DFT results

SnPbSe2 [P4/mmm] by PET-OMAD-S (machine-learned potential) → V/N 27 A^3/atom
tetragonal AlLuZnSe4 [I-4, No. 82], external pressure of 4 GPa by GGA-PBEsol → calculated bandgap energy 1.7 eV